Computed values

Formula	Space group	Case	Method	Bulk modulus [GPa]	expt.
monoclinic thorium triselenide (ThSe3)	P21/m	-	r2SCAN+rVV10	32	-
filled skutterudite CeFe4P12	-	-	r2SCAN	169	bulk modulus 162 GPa (filled skutterudite, high-pressure X-ray diffraction)
trigonal CsPTeO6	P312	-	r2SCAN+rVV10	76	-
BaRh2Zn2B	P4/mmm	-	r2SCAN	83	-
cubic LiNi2Al	Fm-3m	-	r2SCAN	130	-
tetragonal NdPtCuGe2	P4/nmm	-	PBE	111	-
V3BC	P21/m	-	r2SCAN	254	-
hexagonal Yb2AsI	P63/mmc	-	r2SCAN	36	-
tetragonal Th2Te	P4/nmm	-	r2SCAN+rVV10	81	-
tetragonal Sc2Ni3CuSi4	P-4m2	-	r2SCAN	150	-
hexagonal LaPtSn	P-6m2	-	r2SCAN	88	-
orthorhombic TlScSb2O8	Imm2	-	r2SCAN+rVV10	185	-
GdRhBi	P63mc	-	r2SCAN	92	-
cubic nickel(II) orthosilicate (Ni2SiO4)	Fd-3m	-	PBE	197	bulk modulus 214 GPa (γ (spinel), 298 K, isothermal)
matlockite-type europium(II) fluoride bromide	-	-	r2SCAN+rVV10	51	-
monoclinic Mn2O3(OH)	Pc	-	r2SCAN+U	176	-
orthorhombic CsCuThTe3	Cmcm	-	r2SCAN+rVV10	25	-
rhombohedral NaInS2	R-3m	-	r2SCAN	53	-
tetragonal SrPd2Sb2	P4/nmm	-	r2SCAN	84	-
hollandite-type KCr4O8	-	-	r2SCAN+rVV10	164	-
Sr2CeO4	Pbam	-	r2SCAN	103	-
hexagonal CsCrF4	P-62m	-	r2SCAN+rVV10	40	-
trigonal Bi2C40(CO3)3	P321	-	r2SCAN+rVV10	123	-
pyroxmangite (manganese(II) metasilicate)	-	-	r2SCAN+U	99	MnSiO3 (clinopyroxene P21/c): bulk modulus 102 GPa
Nb2VAlB8	P6/mmm	-	r2SCAN	258	-
tetragonal Pt4Se3S	P-42m	-	r2SCAN+rVV10	128	-
Gd3Mg5Ag	P-62m	-	PBE	41	-
TaCo2	Fd-3m	no spin	r2SCAN	273	-
tetragonal NbGa3	I4/mmm	-	PBE	123	-
monoclinic Ni4SiP3	Pm	treated as non-magnetic	r2SCAN	160	-
tetragonal BaCaMn2Ge2	P4/nmm	-	r2SCAN	32	-
cubic KTlNi2Cl6	Fm-3m	-	r2SCAN+rVV10	49	-